- SrHfAg2Sb4 (P4mm), at 2 GPa: DFT (PBE) D(E) averaged from about 0.2 eV below to about 0.2 eV above EF 0.400 states/eV per atom
- hafnium zirconium tungsten carbide (Hf2ZrWC4) (C2/m), -1% isotropic strain within the (100) plane: r2SCAN meta-GGA D(E) averaged from about 0.2 eV below to about 0.2 eV above EF 0.277 states/eV per atom, strain energy 4.479 meV/atom, average in-plane stress (tensile positive) -6.051 GPa